DFT results

copper(111) surface, d_slab = 8.3 Å
functional: DFT-PBEsol
density of states within about 0.2 eV of the Fermi level: 0.331 states/eV per atom

ordered In0.125Ga0.5Al0.375As (space group No. 6)
functional: PET-OMat-S (machine-learned potential)
energy of formation: -0.37 eV/atom

GeSi2O6 (space group No. 5), neutral oxygen vacancy (V_O) (site 1 of 3), supercell of 36 atoms
functional: HSE06@PBE
calculated widest gap near the Fermi level: 6.117 eV
calculated gap between filled and empty levels: 6.117 eV

WTi3O8 (space group No. 65)
functional: PW91
remark: doubtful
density of states within about 0.4 eV of the Fermi level: 0.509 states/eV per atom

rock-salt barium monotelluride(110) surface, d_slab = 19.7 Å
functional: DFT-r2SCAN
electron affinity: 2.54 eV
expt.: BaTe (cubic, Fm-3m): electron affinity = 1.43 eV (298 K)

CdI2-type iron dibromide (space group No. 164), free-standing 2D crystal, 4-layer-thick film
functional: DFT (LDA)
net moment: 1.33 μB/atom

Mg4ZnO5 (space group C2/m), (110) surface, 8.5 Å film
functional: DFT-PBE
electron affinity: 3.33 eV

Zn5S4Se (space group I-4), Hg substituting for Zn (next to 4 S), 1 in 15
functional: vdW-DF-cx
remark: doubtful: it includes the strain energy of another functional's geometry
substitution energy: 1.15 eV

Na3LiI4 (space group R-3m)
functional: DFT-PBE
volume: 32.9 Å³/atom

ordered Al0.5Ga0.5 (space group No. 123)
functional: revPBE
remark: doubtful: it includes the strain energy of another functional's geometry
energy of mixing from Al and Ga in the Fm-3m structure: 42.14 meV/atom

Sc3In2N5 (space group R-3m)
functional: DFT-PBEsol
bulk modulus: 200 GPa

rock-salt YSb (space group Fm-3m), (001) surface, 15.5 Å film
functional: revPBE
calculated band gap: 0.00 eV

2H-stannic sulfide, free-standing 2D crystal, 2-layer-thick film
functional: PBE+D3(BJ)
calculated band gap: 1.51 eV
expt.: SnS2 (P-3m1): band gap = 2.27 eV (monolayer)

WO2, (100) film, about 10 Å thick, with Se for the outermost O
functional: DFT-r2SCAN
work function: 4.15 eV

KLiAgI3 (space group Pmm2)
functional: DFT-PBEsol
lattice constant a: 4.379 Å
lattice constant b: 4.412 Å
lattice constant c: 10.71 Å

ordered LiGa0.5Al0.5Te2 (space group No. 82), neutral antisite lithium on the gallium sublattice (Li_Ga), supercell of 32 atoms
functional: AM05
remark: doubtful: the moment doesn't fit the electron count, so bands are partly filled on this k-mesh
net spin moment of the cell: 0.774 μB
largest spin moment on one atom: 0.066 μB